Within RPBE, Si substituting for Ru at the Σ9 (221)[1-10] symmetric tilt grain boundary in CsCl-type RuAl (1.25 solute atoms per nm²) (remark: not checked against measurements) is found to have an E$_{seg}$ at the most stable site vs. the same site type in bulk RuAl (negative if bound) of -1.44 eV.